Calculated properties

compound & symmetry & case & theory & remark & electron band mass [m0] \\
\hline
Mo2 Se4 Te2 W1 & No. 156 & ε = +3.6% along [112̄0], all other strain components zero & SOGGA & - & 0.62 \\
Ba1 Cl10 Ga2 Sr1 & No. 44 & - & r²SCAN & - & 0.68 \\
defect chalcopyrite CdAl₂Se₄ & No. 82 & - & r²SCAN & - & 0.21 \\
Ca3 O6 W1 & No. 225 & under an applied pressure of 3 GPa & PBEsol & doubtful & 0.82 \\